{"compound": "MgZn7S6Se2", "space_group": "P3m1", "method": "r²SCAN", "hole mass (harmonic mean over directions) [m_e]": 0.454}
{"compound": "Br1 Cl1 F2 Pb2", "space_group": "P4mm", "system": "uniaxially strained by -3% along [100]", "method": "optB86b-vdW", "remark": "doubtful", "hole mass (harmonic mean over directions) [m_e]": 1.522}
{"compound": "ordered AlSe0.625S0.375", "space_group": "Pm", "system": "biaxially strained by +2.4% in the (001) plane, cell otherwise fixed", "method": "optB88-vdW", "hole mass (harmonic mean over directions) [m_e]": 0.497}
{"compound": "In2GaAlS6", "space_group": "R3", "method": "GGA-PBE", "hole mass (harmonic mean over directions) [m_e]": 0.671}
{"compound": "InAl5P2As4", "space_group": "Pmm2", "method": "SCAN", "hole mass (harmonic mean over directions) [m_e]": 0.283}
{"compound": "ordered Ge0.5Si2.5N4", "space_group": "Pm", "method": "GFN1-xTB (tight binding)", "hole mass (harmonic mean over directions) [m_e]": 1.837}
{"compound": "Al2 O6 Pb1 Zr1", "space_group": "R32", "method": "LDA", "hole mass (harmonic mean over directions) [m_e]": 1.143}
{"compound": "RbIF2", "space_group": "R-3m", "method": "GGA-PBEsol", "hole mass (harmonic mean over directions) [m_e]": 2.001}
{"compound": "Mo1 Se3 Te1 W1", "space_group": "P3m1", "system": "uniaxial strain ∥ [11-20]: -2.25%, transverse dimensions constant", "method": "rev-vdW-DF2", "hole mass (harmonic mean over directions) [m_e]": 1.310, "energy relative to the unstrained cell [meV/atom]": 6.415, "uniaxial stress, positive in tension [GPa]": -4.224}
{"compound": "B1 BaSe", "system": "uniaxially strained by +1.2% along [111]", "method": "RPBE", "hole mass (harmonic mean over directions) [m_e]": 0.497}
{"compound": "Hf1 O8 Si1 Zr2", "space_group": "Pmmm", "system": "under an applied pressure of 7.5 GPa", "method": "r²SCAN", "hole mass (harmonic mean over directions) [m_e]": 2.476}
{"compound": "Al1 As4 B2 Ga1", "space_group": "P-42m", "method": "LDA", "hole mass (harmonic mean over directions) [m_e]": 0.209}
{"compound": "ordered MoSe0.5Te1.5", "space_group": "P3m1", "system": "biaxially strained by +1.5% in the (0001) plane, cell otherwise fixed", "method": "rev-vdW-DF2", "hole mass (harmonic mean over directions) [m_e]": 1.439, "mean in-plane stress, positive in tension [GPa]": 2.392}
{"compound": "monoclinic NaN3", "method": "GLLB-SC", "hole mass (harmonic mean over directions) [m_e]": 2.009}
{"compound": "alpha-Fe2O3", "space_group": "R-3c", "system": "+1.5% biaxial strain in the (0001) plane", "method": "GGA-PBE", "remark": "doubtful: the run may have ended in a false, metastable or unconverged electronic or spin state", "hole mass (harmonic mean over directions) [m_e]": 1.074, "largest spin moment on one atom [μB]": 3.627, "experiment": "unstrained Fe2O3 (α, corundum, R-3c): ordered moment = 5 μB (for Fe)"}
{"compound": "BaSrFeH6", "space_group": "F-43m", "method": "LDA", "hole mass (harmonic mean over directions) [m_e]": 6.335}
{"compound": "Al2 La1 O6 Y1", "space_group": "I-42m", "system": "uniaxial strain ∥ [100]: -3.6%, transverse dimensions constant", "method": "GGA-PBE", "hole mass (harmonic mean over directions) [m_e]": 0.965}
{"compound": "O2 Sn1", "space_group": "P3121", "method": "GLLB-SC", "remark": "doubtful", "hole mass (harmonic mean over directions) [m_e]": 2.134}
{"compound": "Ge1 S1 Sb2 Te3", "system": "2D form, in-plane uniaxial ε = -1.5%, ⊥ shortest lattice translation", "method": "GGA-PBE", "remark": "doubtful: the k-points may have missed a band edge, or a crossing of bands", "hole mass (harmonic mean over directions) [m_e]": 0.212}
{"compound": "Ge2CdZnO4", "space_group": "Cm", "method": "GGA-PBE", "hole mass (harmonic mean over directions) [m_e]": 0.960}
{"compound": "w-BN", "space_group": "P63mc", "system": "uniaxially strained by +2.4% along [1-100]", "method": "LDA", "hole mass (harmonic mean over directions) [m_e]": 0.700, "energy relative to the unstrained cell [meV/atom]": 9.764, "uniaxial stress, positive in tension [GPa]": 21.97}
{"compound": "InGaO3", "space_group": "R3c", "system": "+3% biaxial strain in the (11-20) plane", "method": "GGA-PBE", "remark": "doubtful", "hole mass (harmonic mean over directions) [m_e]": 2.296}
{"compound": "MgSiO3 ilmenite", "system": "under an applied pressure of 2.5 GPa", "method": "PBE+D3", "remark": "doubtful", "hole mass (harmonic mean over directions) [m_e]": 2.388}
{"compound": "Ge1 Hf1 O6 Zn2", "space_group": "R3", "method": "optB86b-vdW", "hole mass (harmonic mean over directions) [m_e]": 3.511}
{"compound": "La3AgSiS7", "space_group": "P63", "system": "-1.5% biaxial strain in the (0001) plane, other dimensions held", "method": "GGA-PBE", "remark": "doubtful", "hole mass (harmonic mean over directions) [m_e]": 1.139}
{"compound": "Cd4 Hg1 Mg3 Te8", "space_group": "Pm", "method": "LDA", "hole mass (harmonic mean over directions) [m_e]": 0.208}
{"compound": "Al1 Ga1 O6 Sc2", "space_group": "P-6m2", "system": "under an applied pressure of 4 GPa", "method": "GLLB-SC", "hole mass (harmonic mean over directions) [m_e]": 1.309}
{"compound": "alpha-NaH2N", "space_group": "Fddd", "system": "+1.5% uniaxial strain along [001]", "method": "GGA-PBEsol", "remark": "doubtful", "hole mass (harmonic mean over directions) [m_e]": 2.225}
{"compound": "Ge2 N4 Sn1", "space_group": "Imma", "system": "-1% biaxial strain parallel to (001)", "method": "r2SCAN+rVV10", "hole mass (harmonic mean over directions) [m_e]": 0.710, "energy relative to the unstrained cell [meV/atom]": 2.692, "mean in-plane stress, positive in tension [GPa]": -4.038}
{"compound": "F2 H4 N2 Sn1", "space_group": "C2/m", "system": "[001], [010] shear strain component = +1.5%", "method": "GLLB-SC", "remark": "doubtful", "hole mass (harmonic mean over directions) [m_e]": 1.127}
{"compound": "Bi1 Cl1 Se1", "space_group": "Pnma", "system": "[010], [001] shear strain component = +3.38%", "method": "GLLB-SC", "hole mass (harmonic mean over directions) [m_e]": 1.196}
{"compound": "In3 N8 Sc4 Y1", "space_group": "Pm", "system": "+2% biaxial strain parallel to (001)", "method": "GGA-PBEsol", "hole mass (harmonic mean over directions) [m_e]": 0.514, "energy relative to the unstrained cell [meV/atom]": 11.85, "mean in-plane stress, positive in tension [GPa]": 7.791}